Computed values

With r2SCAN+rVV10 shifted to the HSE06 gap, we obtain for In<sub>4</sub>S<sub>3</sub> (Pnnm) a RI (long-wavelength limit) of 3.18, an ion-clamped dielectric constant of 10.1, a refractive index at 589 nm of 3.83, a double refraction at long wavelengths of 0.474, a double refraction for 589 nm light of 0.667 and a threshold energy for direct absorption of 1 per micrometer of 1.07 eV.
With r2SCAN shifted to the HSE06 gap, we obtain for SrSeO<sub>3</sub> (strontium selenite) (P2<sub>1</sub>/m) a RI (long-wavelength limit) of 1.83, an ion-clamped dielectric constant of 3.36, a refractive index at 589 nm of 1.86, a double refraction at long wavelengths of 0.146, a double refraction for 589 nm light of 0.157 and an Abbe number V<sub>d</sub> of 39.
Calculations on Na<sub>2</sub>Sn(BO<sub>3</sub>)<sub>2</sub> (R-3) with r2SCAN shifted to the HSE06 gap yield a RI (long-wavelength limit) of 1.66, an ion-clamped dielectric constant of 2.75, a refractive index at 589 nm of 1.68, a double refraction at long wavelengths of 0.060, a double refraction for 589 nm light of 0.064 and an Abbe number V<sub>d</sub> of 58.
With r2SCAN+rVV10 shifted to the HSE06 gap, we obtain for C8H24N2O4S (P42/nmc) a RI (long-wavelength limit) of 1.55, an ion-clamped dielectric constant of 2.42, a refractive index at 589 nm of 1.56, a double refraction at long wavelengths of 0.001, a double refraction for 589 nm light of 0.001 and an Abbe number V<sub>d</sub> of 80.
Calculations on Rb3LaAc2Te6 (C2/m) with r2SCAN shifted to the HSE06 gap + SOC yield a RI (long-wavelength limit) of 2.34, an ion-clamped dielectric constant of 5.50, a refractive index at 589 nm of 2.59, a double refraction at long wavelengths of 0.127, a double refraction for 589 nm light of 0.212 and a threshold energy for direct absorption of 1 per micrometer of 2.61 eV.
Calculations on Cs<sub>3</sub>PbMn<sub>2</sub>Br<sub>9</sub> (P-3m1) with r2SCAN+U+rVV10 shifted to the HSE06 gap yield a RI (long-wavelength limit) of 1.94, an ion-clamped dielectric constant of 3.76, a refractive index at 589 nm of 2.01, a double refraction at long wavelengths of 0.005, a double refraction for 589 nm light of 0.005 and an Abbe number V<sub>d</sub> of 19.
With r2SCAN+rVV10 shifted to the HSE06 gap, we obtain for FrAu<sub>3</sub>Se<sub>2</sub> (P-3m1) a RI (long-wavelength limit) of 2.52, an ion-clamped dielectric constant of 6.36, a refractive index at 589 nm of 2.74, a double refraction at long wavelengths of 0.119, a double refraction for 589 nm light of 0.180 and an Abbe number V<sub>d</sub> of 7.8.
Calculations on SnSiO<sub>3</sub> (P2/c) with r2SCAN shifted to the HSE06 gap yield a RI (long-wavelength limit) of 1.91, an ion-clamped dielectric constant of 3.67, a refractive index at 589 nm of 1.97, a double refraction at long wavelengths of 0.053, a double refraction for 589 nm light of 0.071 and an Abbe number V<sub>d</sub> of 21.
Calculations on Cs2PtVS4 (Fddd) with r2SCAN+rVV10 shifted to the HSE06 gap yield a RI (long-wavelength limit) of 2.83, an ion-clamped dielectric constant of 8.03, a refractive index at 589 nm of 2.71, a double refraction at long wavelengths of 0.530, a double refraction for 589 nm light of 0.962 and a threshold energy for direct absorption of 1 per micrometer of 1.00 eV.
Calculations on ZnInGaSe<sub>4</sub> (I-4) with r2SCAN+rVV10 shifted to the HSE06 gap yield a RI (long-wavelength limit) of 2.62, an ion-clamped dielectric constant of 6.85, a refractive index at 589 nm of 2.90, a double refraction at long wavelengths of 0.039, a double refraction for 589 nm light of 0.081 and a threshold energy for direct absorption of 1 per micrometer of 2.22 eV.
With r2SCAN+U shifted to the HSE06 gap, we obtain for KMg<sub>2</sub>FeAlSi<sub>3</sub>O<sub>12</sub> (P1) a RI (long-wavelength limit) of 1.73, an ion-clamped dielectric constant of 3.00, a refractive index at 589 nm of 1.79, a double refraction at long wavelengths of 0.236, a double refraction for 589 nm light of 0.314 and an Abbe number V<sub>d</sub> of 14.
With r2SCAN+U shifted to the HSE06 gap, we obtain for RaCr(AsO4)2 (C2/m) a RI (long-wavelength limit) of 1.93, an ion-clamped dielectric constant of 3.72, a refractive index at 589 nm of 2.03, a double refraction at long wavelengths of 0.182, a double refraction for 589 nm light of 0.323 and a threshold energy for direct absorption of 1 per micrometer of 2.46 eV.
With r2SCAN+rVV10 shifted to the HSE06 gap, we obtain for C<sub>9</sub>H<sub>10</sub>N<sub>3</sub>O<sub>9</sub>Sm (P-1) a RI (long-wavelength limit) of 1.73, an ion-clamped dielectric constant of 3.00, a refractive index at 589 nm of 1.78, a double refraction at long wavelengths of 0.341, a double refraction for 589 nm light of 0.393 and an Abbe number V<sub>d</sub> of 22.
Calculations on K<sub>2</sub>Np<sub>3</sub>SnS<sub>8</sub> (R3m) with r2SCAN+rVV10 shifted to the HSE06 gap yield a RI (long-wavelength limit) of 2.35, an ion-clamped dielectric constant of 5.51, a refractive index at 589 nm of 2.77, a double refraction at long wavelengths of 0.226, a double refraction for 589 nm light of 0.567 and a threshold energy for direct absorption of 1 per micrometer of 1.99 eV.
With r2SCAN+rVV10 shifted to the HSE06 gap, we obtain for Sr<sub>3</sub>EuCl<sub>8</sub> (I4/mmm) a RI (long-wavelength limit) of 1.67, an ion-clamped dielectric constant of 2.78, a refractive index at 589 nm of 1.69, a double refraction at long wavelengths of 0.000, a double refraction for 589 nm light of 0.000 and an Abbe number V<sub>d</sub> of 49.
Calculations on Pb<sub>2</sub>CuO<sub>2</sub>BrCl (Cm) with r2SCAN+rVV10 shifted to the HSE06 gap yield a RI (long-wavelength limit) of 2.31, an ion-clamped dielectric constant of 5.33, a refractive index at 589 nm of 2.58, a double refraction at long wavelengths of 0.056, a double refraction for 589 nm light of 0.186 and a threshold energy for direct absorption of 1 per micrometer of 2.27 eV.
Calculations on cubic rubidium hexafluorogermanate with r2SCAN shifted to the HSE06 gap yield a RI (long-wavelength limit) of 1.41, an ion-clamped dielectric constant of 1.98, a refractive index at 589 nm of 1.41, an Abbe number V<sub>d</sub> of 110, a threshold energy for direct absorption of 1 per micrometer of 9.27 eV and a calculated absorption threshold measured from the band-gap energy of 0.50 eV. Experiment gives Rb2GeF6 (phase not stated) a refractive index of 1.3898 (at 589 nm, least principal value).
With r2SCAN+rVV10 shifted to the HSE06 gap, we obtain for RaPb3Cl8 (Pm-3m) a RI (long-wavelength limit) of 1.98, an ion-clamped dielectric constant of 3.93, a refractive index at 589 nm of 2.04, an Abbe number V<sub>d</sub> of 25, a threshold energy for direct absorption of 1 per micrometer of 4.84 eV and a calculated absorption threshold measured from the band-gap energy of 0.56 eV.
Calculations on MnGeO<sub>3</sub> (manganese metagermanate) (Pmma) with r2SCAN+U shifted to the HSE06 gap yield a RI (long-wavelength limit) of 1.99, an ion-clamped dielectric constant of 3.96, a refractive index at 589 nm of 2.03, a double refraction at long wavelengths of 0.070, a double refraction for 589 nm light of 0.064 and an Abbe number V<sub>d</sub> of 29. As measured, MnGeO3 (orthopyroxene (enstatite type), Pbca) has a refractive index of 1.833 (single crystal, at 589 nm, middle principal value).
With r2SCAN shifted to the HSE06 gap, we obtain for Na2ZnB6O11 (C2/c) a RI (long-wavelength limit) of 1.57, an ion-clamped dielectric constant of 2.45, a refractive index at 589 nm of 1.58, a double refraction at long wavelengths of 0.066, a double refraction for 589 nm light of 0.068 and an Abbe number V<sub>d</sub> of 77.
With r2SCAN+U+rVV10 shifted to the HSE06 gap, we obtain for CsRbNiCl<sub>4</sub> (P2<sub>1</sub>/m) a RI (long-wavelength limit) of 1.67, an ion-clamped dielectric constant of 2.78, a refractive index at 589 nm of 1.69, a double refraction at long wavelengths of 0.035, a double refraction for 589 nm light of 0.041 and an Abbe number V<sub>d</sub> of 36.
Calculations on LaBi<sub>2</sub>TaO<sub>7</sub> (Imma) with r2SCAN shifted to the HSE06 gap yield a RI (long-wavelength limit) of 2.34, an ion-clamped dielectric constant of 5.48, a refractive index at 589 nm of 2.45, a double refraction at long wavelengths of 0.047, a double refraction for 589 nm light of 0.075 and an Abbe number V<sub>d</sub> of 16.
Calculations on CsTlHgS<sub>2</sub> (P2/c) with r2SCAN+rVV10 shifted to the HSE06 gap yield a RI (long-wavelength limit) of 2.46, an ion-clamped dielectric constant of 6.03, a refractive index at 589 nm of 2.72, a double refraction at long wavelengths of 0.234, a double refraction for 589 nm light of 0.287 and a threshold energy for direct absorption of 1 per micrometer of 2.38 eV.
Calculations on C<sub>14</sub>H<sub>10</sub>CdN<sub>2</sub>O<sub>5</sub> (P2/c) with r2SCAN+rVV10 shifted to the HSE06 gap yield a RI (long-wavelength limit) of 1.91, an ion-clamped dielectric constant of 3.63, a refractive index at 589 nm of 2.02, a double refraction at long wavelengths of 0.573, a double refraction for 589 nm light of 0.739 and an Abbe number V<sub>d</sub> of 8.8.
Calculations on Rb3K2NaBr6 (C2/m) with r2SCAN+rVV10 shifted to the HSE06 gap yield a RI (long-wavelength limit) of 1.62, an ion-clamped dielectric constant of 2.63, a refractive index at 589 nm of 1.64, a double refraction at long wavelengths of 0.002, a double refraction for 589 nm light of 0.002 and an Abbe number V<sub>d</sub> of 38.
Calculations on BaRhF<sub>5</sub> (P2<sub>1</sub>2<sub>1</sub>2<sub>1</sub>) with r2SCAN shifted to the HSE06 gap yield a RI (long-wavelength limit) of 1.69, an ion-clamped dielectric constant of 2.84, a refractive index at 589 nm of 1.71, a double refraction at long wavelengths of 0.031, a double refraction for 589 nm light of 0.038 and an Abbe number V<sub>d</sub> of 39.
With r2SCAN shifted to the HSE06 gap, we obtain for K2NpF8 (I4/mmm) a RI (long-wavelength limit) of 1.51, an ion-clamped dielectric constant of 2.29, a refractive index at 589 nm of 1.54, a double refraction at long wavelengths of 0.022, a double refraction for 589 nm light of 0.026 and an Abbe number V<sub>d</sub> of 30.
Calculations on Na<sub>2</sub>FeIO<sub>6</sub> (P2<sub>1</sub>/c) with r2SCAN shifted to the HSE06 gap yield a RI (long-wavelength limit) of 2.10, an ion-clamped dielectric constant of 4.39, a refractive index at 589 nm of 2.21, a double refraction at long wavelengths of 0.038, a double refraction for 589 nm light of 0.056 and an Abbe number V<sub>d</sub> of 12.
Calculations on MnAl2I6Br2 (C2/m) with r2SCAN+U+rVV10 shifted to the HSE06 gap yield a RI (long-wavelength limit) of 1.94, an ion-clamped dielectric constant of 3.77, a refractive index at 589 nm of 2.00, a double refraction at long wavelengths of 0.066, a double refraction for 589 nm light of 0.076 and an Abbe number V<sub>d</sub> of 23.
Calculations on C<sub>6</sub>H<sub>8</sub>CdN<sub>10</sub>S<sub>2</sub> (P2<sub>1</sub>/c) with r2SCAN+rVV10 shifted to the HSE06 gap yield a RI (long-wavelength limit) of 1.81, an ion-clamped dielectric constant of 3.28, a refractive index at 589 nm of 1.85, a double refraction at long wavelengths of 0.345, a double refraction for 589 nm light of 0.378 and an Abbe number V<sub>d</sub> of 30.
With r2SCAN shifted to the HSE06 gap, we obtain for Tl<sub>4</sub>AcNp<sub>3</sub>O<sub>12</sub> (Im-3m) a RI (long-wavelength limit) of 2.22, an ion-clamped dielectric constant of 4.93, a refractive index at 589 nm of 2.30, an Abbe number V<sub>d</sub> of 17, a threshold energy for direct absorption of 1 per micrometer of 2.87 eV and a calculated absorption threshold measured from the band-gap energy of 0.10 eV.
Calculations on BaCuFeCmO<sub>5</sub> (P4mm) with r2SCAN+U shifted to the HSE06 gap yield a RI (long-wavelength limit) of 2.23, an ion-clamped dielectric constant of 4.97, a refractive index at 589 nm of 2.35, a double refraction at long wavelengths of 0.220, a double refraction for 589 nm light of 0.316 and a threshold energy for direct absorption of 1 per micrometer of 3.03 eV.